DFT results

According to HSE06, Ge4Mn (Im-3m, cubic) has a N(E) within ~0.4 eV of EF of 0.364 states/eV per atom, a spin polarization near the Fermi level of 22.21 %, a highest Γ-point phonon frequency of the simulation cell of 300.8 cm⁻¹ and a maximum site-projected spin moment of 3.682 μ_B.